Computed values

When tetragonal Ni2ErSi2 (space group #139) is calculated with r2SCAN, the density of states at the Fermi level is 0.60 per eV per atom.